First-principles data

Within GGA-PBE, the (100) surface of Sr3Hg2 (P4/mbm) (9.1 Å film) is found to have a nearest-neighbor distance averaged over all atoms of 3.333 Å, a distance between the top and bottom atomic planes of the slab of 7.292 Å and a smallest interatomic separation of 3.293 Å. The Pᵢ (q = 0) defect in cubic ordered Al₀.₂₅In₀.₇₅P (P4̄3m, No. 215) (32-atom cell, chemical potentials of the pure elements) was studied in LDA (remark: doubtful: it includes the strain energy of another functional's geometry), where its E_form equals 2.62 eV.